First-principles data

Formula  Symmetry  Case  Method  Remark  Result
wurtzite AlN  -  defect pair of a H interstitial and a Zr-on-Al substitution (H$_\text{i}$–Zr$_\text{Al}$), charge 0, atom: N with 3 Al at 1.86 to 1.91 Å and 1 Zr at 2.05 Å, 2.1 Å from the defect  HSE06 ΔSCF on r²SCAN geometries  such values missed their lab check  E$_{B}$(N 1s) − E$_{B}$(N 1s, perfect crystal) -0.24 eV
Si4O5N2 on Si(001)  -  N atom (bonded to 3 Si at 1.70 to 1.77 Å; 2.5 Å from the defect's centre; 0.4 Å into the amorphous Si4O5N2 from the interface) at an O vacancy with added NH (charge 0; 0.2 Å into the amorphous Si4O5N2 from the interface) in a stack  PBEsol ΔSCF on HSE06 geometries  atoms' shifts narrowly missed their lab check; one small model of the interface  defect-induced shift in the N 1s binding energy of the same atom 0.21 eV; initial-state contribution to the N 1s core-level shift relative to the same atom without the defect 0.27 eV; final-state component of the N 1s CLS vs. the same atom in the defect-free cell -0.06 eV
clean monoclinic ZrO$_{2}$($\bar{1}$11) slab  -  N atom (bonded to N and C, and to Zr of the surface) of intact adsorbed benzotriazole, 0.75 nm⁻² coverage  HSE06 ΔSCF on r²SCAN+rVV10 geometries  not checked against measurements; less sure, as electrons probably drifted into a level that the hole pulls down  core-level N 1s binding-energy shift (relative to N bonded to N and C in gaseous benzotriazole) 0.71 eV
a-Al$_{2}$O$_{3}$ (7.2 OH/nm²)  -  N atom (in C10H31N5Ta; bonded to 2 C and Ta; one of 4 alike) of reacted Ta(NMe2)5 (turned into C10H31N5Ta (with H from the slab, on O)), 0.45 nm⁻² coverage  r²SCAN ΔSCF on r²SCAN+rVV10 geometries  not checked against measurements; one small patch, and a learned potential made the glass; the surface is metastable, as it has a lower form; other products may be lower  ΔBE(N 1s) referenced to N with 2 C neighbors and one Ta neighbor in gaseous Ta(NMe2)5, 5-atom average 0.02 eV; ΔE$_{IS}$(N 1s) relative to N bonded to 2 C and Ta in gaseous Ta(NMe2)5, averaged over 5 such atoms 0.68 eV; final-state (screening) part of the N 1s shift relative to N bonded to 2 C and Ta in gaseous Ta(NMe2)5, a mean over 5 such atoms -0.66 eV
a-InGaZnO$_{4}$ (6.9 OH/nm²)  -  N atom (in C5H14NOSn; bonded to 2 C and Sn, and to Ga of the surface) of the adsorbed product of the step O-Sn(iPr)(NMe2)2* + H2O → O-Sn(iPr)(NMe2)(OH)* + HNMe2 (earlier: Sn(iPr)(NMe2)3 binds at O-H and loses NMe2 as HNMe2), 0.86 nm⁻² coverage  HSE06 ΔSCF on r²SCAN+rVV10 geometries  not checked against measurements; one small patch, and a learned potential made the glass; the surface is metastable, as it has a lower form; the product may have lower forms  core-level N 1s binding-energy shift (relative to N bonded to 2 C and Sn in gaseous Sn(iPr)(NMe2)3) 0.66 eV
bare NiAl(110)  -  N atom (bonded to 2 H and C, and to Al of the surface) of intact adsorbed EtNH2, coverage 1.08 per nm²  r²SCAN ΔSCF on r²SCAN+rVV10 geometries  not checked against measurements  core-level N 1s binding-energy shift (relative to N bonded to 2 H and C in gaseous EtNH2, after adding the adsorbate-free surface's work function) 0.21 eV; initial-state part of the N 1s shift (relative to N bonded to 2 H and C in gaseous EtNH2, after adding the adsorbate-free surface's work function) 3.05 eV; final-state (screening) part of the N 1s shift (relative to N bonded to 2 H and C in gaseous EtNH2, after adding the adsorbate-free surface's work function) -2.84 eV
pristine rhodium (111) substrate  -  N atom (in C2H5N; bonded to 2 C, and to 2 Rh of the surface) of the adsorbed product of the step NMe2* → MeN=CH2* + H* (earlier: NMe2 is adsorbed alone), 1.01 nm⁻² coverage  RPBE ΔSCF on r²SCAN+rVV10 geometries  not checked against measurements; the product may have lower forms  core-level N 1s binding-energy shift (relative to N bonded to H and 2 C in gaseous HNMe2, after adding the adsorbate-free surface's work function) -1.54 eV
silanol-terminated α-quartz SiO$_{2}$(0001) slab (geminal SiOH: 9.7 nm⁻²)  -  N atom (in C11H25HfN3; bonded to H, 2 C and Hf; donating an H bond to O; N-C 1.47 to 1.48 Å, N-Hf 2.31 Å) of reacted HfCp(NMe2)3 (turned into C11H25HfN3 (with H2 from the slab, on O)), 0.70 nm⁻² coverage  r²SCAN ΔSCF on r²SCAN+rVV10 geometries  not checked against measurements; other products may be lower  core-level N 1s binding-energy shift relative to N bonded to 2 C and Hf in gaseous HfCp(NMe2)3, a mean over 3 such atoms 2.47 eV; initial-state component of the N 1s core-level shift (CLS) with respect to N bonded to 2 C and Hf in the free HfCp(NMe2)3 molecule, averaged over the 3 such atoms 2.70 eV; ΔE$_{FS}$(N 1s) relative to N bonded to 2 C and Hf in gaseous HfCp(NMe2)3, mean over 3 such atoms -0.23 eV
polar-oriented GaN with Si$_{3}$N$_{4}$ overlayers  -  N atom (bonded to 3 Ga at 1.84 to 1.86 Å; 0.0 Å from the defect's centre; 0.8 Å into the GaN from the interface at the N face (000-1) of GaN) at an N dangling bond (backed by three Ga) (charge -1; 0.8 Å into the GaN from the interface at the N face (000-1) of GaN) in a stack  r²SCAN ΔSCF on HSE06 geometries  atoms' shifts narrowly missed their lab check; one small model of the interface  defect-induced shift in the N 1s binding energy of the same atom -2.60 eV
TiN(111)/Hf$_{0.5}$Zr$_{0.5}$O$_{2}$ (orthorhombic)/TiN(111) + 5.6 O/nm²  -  N atom (bonded to 5 Ti at 2.01 to 2.17 Å and 1 La at 2.37 Å; bonded to the added La; 1.2 Å into the electrode from the electrode's outer plane that the polarization points towards) at La on Ti's site (0.3 Å outside the electrode's outer plane that the polarization points towards) in a stack  PBEsol ΔSCF on r²SCAN geometries  atoms' shifts narrowly missed their lab check; one small model of the interface; the oxide has a head-to-head domain wall  defect-induced shift in the N 1s binding energy of the same atom -0.57 eV; initial-state contribution to the N 1s core-level shift relative to the same atom without the defect -0.51 eV; final-state component of the N 1s CLS vs. the same atom in the defect-free cell -0.06 eV
clean C54-TiSi$_{2}$(001)  -  N atom (in C9H24N3Ti; bonded to 2 C and Ti, and to Ti of the surface) of reacted Ti(NEtMe)4 (split into C9H24N3Ti (on Si and Ti) and C3H8N (on Ti)), 0.64 nm⁻² coverage  PBEsol ΔSCF on r²SCAN+rVV10 geometries  not checked against measurements; the thin slab distorts; the surface is metastable, as it has a lower form; other products may be lower  core-level N 1s binding-energy shift (relative to N bonded to 2 C and Ti in gaseous Ti(NEtMe)4, after adding the adsorbate-free surface's work function) -0.51 eV
bare Al(111)  -  N atom (bonded to 2 H and N, and to Al of the surface) of intact adsorbed N2H4, coverage 0.91 per nm²  RPBE ΔSCF on r²SCAN+rVV10 geometries  not checked against measurements  E$_{B}$(N 1s) + Φ(adsorbate-free surface) − E$_{B}$(N 1s, N bonded to 2 H and N in N$_{2}$H$_{4}$ gas) -0.80 eV
wurtzite GaN  -  defect pair of a Li interstitial and an In-on-Ga substitution (Li$_\text{i}$–In$_\text{Ga}$), charge +1, atom: N with 1 Li at 1.89 Å, 3 Ga at 1.97 to 1.99 Å and 1 In at 2.12 Å, 1.9 Å from the defect  r²SCAN ΔSCF  such values missed their lab check  E$_{B}$(N 1s) − E$_{B}$(N 1s, perfect crystal) 0.40 eV; initial-state term of ΔE$_{B}$(N 1s) (defective minus perfect crystal) 0.46 eV; final-state contribution to the N 1s core-level shift relative to the perfect crystal -0.06 eV
coherent epitaxial film of Al$_{0.25}$Ga$_{0.75}$N on the (0001) surface of GaN  -  N atom (bonded to 3 Ga at 1.86 to 2.02 Å and 1 Al at 1.91 Å; 3.2 Å from the defect's centre; 1.7 Å into the Al0.25Ga0.75N from the interface at the N face (000-1) of GaN) at an N vacancy (charge +3; 1.6 Å into the Al0.25Ga0.75N from the interface at the N face (000-1) of GaN) in a stack  PBEsol ΔSCF on HSE06 geometries  atoms' shifts narrowly missed their lab check; one small model of the interface; the alloy is an ordered stand-in; includes this model's interface dipole  ΔBE(N 1s) vs. the interior average of defect-free GaN 1.02 eV; initial-state contribution to the N 1s core-level shift relative to the mean line position inside defect-free GaN 1.04 eV; N 1s final-state shift vs. the average peak position in the interior of the pristine GaN -0.02 eV
SiO$_{2}$ with an underlying Si$_{3}$N$_{4}$ layer  -  N atom (bonded to 2 Si at 1.62 to 1.65 Å with an angle of 135°; 3.4 Å from the defect's centre; 2.6 Å into the amorphous Si3N4 from the interface) at a Si dangling bond (backed by two N and one O) with As in place of the Si (charge -1; spin moment 1 μB; 0.1 Å into the amorphous Si3N4 from the interface) in a stack  HSE06 ΔSCF  atoms' shifts narrowly missed their lab check; one small model of the interface; the mean of any spin-split line  N 1s chemical shift from the average binding energy in the bulk-like region of the amorphous Si$_{3}$N$_{4}$ in the absence of the defect -2.35 eV
c-BN  -  defect pair of a Mg-on-B substitution and a C-on-B substitution (Mg$_\text{B}$–C$_\text{B}$), charge -2, atom: N with 1 C at 1.41 Å, 2 B at 1.50 to 1.52 Å and 1 Mg at 1.82 Å, 1.4 Å from the defect  r²SCAN ΔSCF  such values missed their lab check  E$_{B}$(N 1s) − E$_{B}$(N 1s, perfect crystal) -1.66 eV; initial-state term of ΔE$_{B}$(N 1s) (defective minus perfect crystal) -1.87 eV; final-state contribution to the N 1s core-level shift relative to the perfect crystal 0.21 eV
hydroxylated wurtzite ZnO(0001), with 5.6 bridging OH per nm²  -  N atom (in H3N2; bonded to H and N, and to 2 Zn of the surface) of the adsorbed product of the step OH* + N2H4 → NHNH2* + H2O, coverage 0.92 per nm²  HSE06 ΔSCF on r²SCAN+rVV10 geometries  not checked against measurements; the slab has an unscreened polarization field; the product may have lower forms  N 1s core-electron binding energy shift (ΔCEBE) relative to N bound to 2 H and N in an isolated N$_{2}$H$_{4}$ molecule -3.87 eV
Mo(110)-(2×1) with 0.5 ML of O in threefold hollow sites  -  N atom (bonded to 2 C and Si) of intact adsorbed SiH3(NMe2), 0.89 nm⁻² coverage  PBEsol ΔSCF on r²SCAN+rVV10 geometries  not checked against measurements; at best metastable, as a reacted form is lower  core-level N 1s binding-energy shift (relative to N bonded to 2 C and Si in gaseous SiH3(NMe2), after adding the adsorbate-free surface's work function) -0.59 eV
pristine iridium (111) substrate  -  N atom (bonded to 2 C and Zr, and to Ir of the surface; one of 2 alike) of intact adsorbed Zr(NEtMe)4, 0.63 nm⁻² coverage  RPBE ΔSCF on r²SCAN+rVV10 geometries  not checked against measurements  core-level N 1s binding-energy shift (relative to N bonded to 2 C and Zr in gaseous Zr(NEtMe)4, after adding the adsorbate-free surface's work function) 0.63 eV
fluorinated monoclinic HfO2(-111), with 18.3 F per nm²  -  N atom (bonded to 2 C and Si) of intact adsorbed SiH3(NiPr2), coverage 0.76 per nm²  PBEsol ΔSCF on r²SCAN+rVV10 geometries  not checked against measurements; the surface is metastable, as it has a lower form; a bond of the surface opens  N 1s CLS (reference: N bonded to 2 C and Si in SiH$_{3}$(NiPr$_{2}$) gas) 0.20 eV
Si(100)(2×1) with 0.5 ML OH and 0.5 ML H paired on each dimer, with OH confined to one side of the row  -  N atom (in a molecule with no bond to the surface; bonded to H and 2 C; accepting an H bond from O, donating an H bond to O) of intact adsorbed HNMe2, 0.85 nm⁻² coverage  PBEsol ΔSCF on r²SCAN+rVV10 geometries  not checked against measurements; the surface is metastable, as it has a lower form  N 1s XPS binding-energy shift relative to N bonded to H and 2 C in HNMe2 vapour -0.66 eV
Al2O3 on Al0.25Ga0.75N(0001)  -  N atom (bonded to 2 Al at 1.93 to 2.10 Å and 2 Ga at 1.93 to 1.96 Å; 3.2 Å from the defect's centre; 0.8 Å into the Al0.25Ga0.75N from the interface at the N face (000-1) of Al0.25Ga0.75N) at an N dangling bond (backed by three Al) (charge -1; 1.3 Å into the Al0.25Ga0.75N from the interface at the N face (000-1) of Al0.25Ga0.75N) in a stack  HSE06 ΔSCF  atoms' shifts narrowly missed their lab check; one small model of the interface; the glass has partly ordered  defect-induced shift in the N 1s binding energy of the same atom -0.33 eV
bare NiSi(010), in the setting Pnma, whose b is the shortest axis  -  N atom (bonded to H, C and Si, and to Si of the surface) of intact adsorbed SiH2(NHtBu)2, coverage 0.44 per nm²  r²SCAN ΔSCF on r²SCAN+rVV10 geometries  not checked against measurements; the thin slab distorts; the surface is metastable, as it has a lower form  core-level N 1s binding-energy shift (relative to N bonded to H, C and Si in gaseous SiH2(NHtBu)2, after adding the adsorbate-free surface's work function) 0.58 eV; initial-state part of the N 1s shift (relative to N bonded to H, C and Si in gaseous SiH2(NHtBu)2, after adding the adsorbate-free surface's work function) 3.23 eV; final-state (screening) part of the N 1s shift (relative to N bonded to H, C and Si in gaseous SiH2(NHtBu)2, after adding the adsorbate-free surface's work function) -2.65 eV
TiN(001)/m-ZrO$_{2}$(010)/TiN(001) stack  -  N atom (bonded to 5 Ti at 2.05 to 2.15 Å and 1 Al at 2.32 Å; bonded to the added Al; in the electrode's outer plane) at Al on Zr's site (2.4 Å into the monoclinic ZrO2(010) from the electrode's outer plane) in a stack  PBEsol ΔSCF on r²SCAN geometries  atoms' shifts narrowly missed their lab check; one small model of the interface; the stack has a lower, rebuilt form; includes a wider rearrangement of the stack; the stack's own moments are left out  defect-induced shift in the N 1s binding energy of the same atom -0.20 eV; initial-state contribution to the N 1s core-level shift relative to the same atom without the defect -0.23 eV; final-state component of the N 1s CLS vs. the same atom in the defect-free cell 0.03 eV
polar-oriented Al$_{0.25}$Ga$_{0.75}$N with SiO$_{2}$ overlayers  -  N atom (bonded to 1 Al at 1.80 Å and 3 Ga at 1.90 to 1.96 Å; 1.9 Å from the defect's centre; 1.6 Å into the Al0.25Ga0.75N from the interface at the metal face (0001) of Al0.25Ga0.75N) at a Ga dangling bond (backed by three N) (charge +1; 0.7 Å into the Al0.25Ga0.75N from the interface at the metal face (0001) of Al0.25Ga0.75N) in a stack  r²SCAN ΔSCF on HSE06 geometries  atoms' shifts narrowly missed their lab check; one small model of the interface  ΔBE(N 1s) vs. the interior average of defect-free Al$_{0.25}$Ga$_{0.75}$N 0.33 eV
Al2SiO5 on GaN(0001)  -  N atom (bonded to 3 Ga at 1.93 to 1.95 Å and 1 Ge at 2.03 Å; bonded to the added Ge; 1.6 Å into the GaN from the interface at the Ga face (0001) of GaN) at a Ga dangling bond (backed by three N) with Ge in place of the Ga (charge 0; 0.6 Å into the GaN from the interface at the Ga face (0001) of GaN) in a stack  HSE06 ΔSCF  atoms' shifts narrowly missed their lab check; one small model of the interface  defect-induced shift in the N 1s binding energy of the same atom -0.01 eV
beta-Ga2O3  C2/m  Hf on Ga's site next to N on O's site, charge 0, on the O site with 4 Ga at 1.87 to 2.07 Å and the Ga site with 6 O at 1.94 to 2.07 Å, atom: N with 3 Ga at 1.86 to 2.00 Å and 1 Hf at 2.10 Å, part of the defect  r²SCAN ΔSCF  such values missed their lab check  N 1s binding energy minus that of nitrogen substituting for oxygen in charge state -1 0.41 eV; initial-state contribution to the N 1s core-level shift relative to substitutional N on the O site in charge state -1 0.37 eV; core-hole screening contribution to the N 1s binding-energy shift with respect to substitutional N_O with charge -1 0.04 eV
Si3N4 on the polar faces of Al0.25Ga0.75N  -  N atom (bonded to 2 Si at 1.64 to 1.66 Å with an angle of 152°; 0.0 Å from the defect's centre; 3.5 Å into the amorphous Si3N4 from the interface at the N face (000-1) of Al0.25Ga0.75N) at an N dangling bond (backed by two Si) (charge -1; 3.5 Å into the amorphous Si3N4 from the interface at the N face (000-1) of Al0.25Ga0.75N) in a stack  PBEsol ΔSCF on HSE06 geometries  atoms' shifts narrowly missed their lab check; one small model of the interface; includes this model's interface dipole  ΔBE(N 1s) vs. the interior average of defect-free Al$_{0.25}$Ga$_{0.75}$N -2.04 eV; initial-state contribution to the N 1s core-level shift relative to the mean line position inside defect-free Al$_{0.25}$Ga$_{0.75}$N -2.42 eV; N 1s final-state shift vs. the average peak position in the interior of the pristine Al$_{0.25}$Ga$_{0.75}$N 0.38 eV
bare GaAs(110)  -  N atom (in C6H18N3Ti; bonded to 2 C and Ti, and to Ga of the surface) of the adsorbed product of the step Ti(NMe2)4 → Ti(NMe2)3* + NMe2*, coverage 0.74 per nm²  HSE06 ΔSCF on r²SCAN+rVV10 geometries  not checked against measurements; the product may have lower forms  N 1s CLS vs. N bonded to 2 C and Ti in gaseous tetrakis(dimethylamido)titanium(IV) 0.96 eV
W(110), with half a layer of O in threefold hollows (2×1)  -  N atom (in C6H14N; bonded to 2 C, and to 2 W of the surface) of the adsorbed product of the step SiH3(NiPr2) → SiH3* + NiPr2*, coverage 0.88 per nm²  PBEsol ΔSCF on r²SCAN+rVV10 geometries  not checked against measurements; the product may have lower forms  ΔBE(N 1s) vs. N bonded to 2 C and Si in SiH$_{3}$(NiPr$_{2}$)(g) (adsorbate-free surface work function added) -0.48 eV
alpha-SnO  -  defect pair of a H interstitial and a N-on-O substitution (H$_\text{i}$–N$_\text{O}$), charge 0, atom: N with 1 H at 1.03 Å, 3 Sn at 2.18 to 2.19 Å and 2 O at 2.70 Å, part of the defect  PBEsol ΔSCF on r²SCAN geometries  such values missed their lab check  N 1s binding energy minus that of nitrogen substituting for oxygen in charge state -1 1.00 eV
Al$_{2}$O$_{3}$-on-GaN heterostructure with (0001) substrate orientation  -  N atom (bonded to 3 Ga at 1.83 to 1.84 Å; 2.1 Å from the defect's centre; 4.2 Å into the GaN from the interface at the Ga face (0001) of GaN) at a Ga vacancy (charge -3; 3.4 Å into the GaN from the interface at the Ga face (0001) of GaN) in a stack  HSE06 ΔSCF  atoms' shifts narrowly missed their lab check; one small model of the interface; the glass has partly ordered; includes a wider rearrangement of the stack  defect-induced shift in the N 1s binding energy of the same atom -2.53 eV